Simulation summary

According to rev-vdW-DF2, Ir(MeCp)(cod) adsorbed on Ir(111) precovered with 5.0 O per nm² (1.61 nm² cell, cod: 1,5-cyclooctadiene) has a nearest-neighbour C_ads–Ir_surf distance of 2.16 Å, a longest intra-adsorbate Ir-C bond length of 2.35 Å, a longest carbon-carbon bond length in the adsorbate of 1.54 Å and a length of the C–H bond in the adsorbed state of 1.18 Å.